DFT results

Task: estimate the r2SCAN+rVV10 result for La$_6$Ge$_2$SeS$_3$ [C2/m].
Answer: average Bader charge of La 1.60 e, average Bader charge of Ge -1.86 e, average Bader charge of Se -1.43 e and average Bader charge of S -1.48 e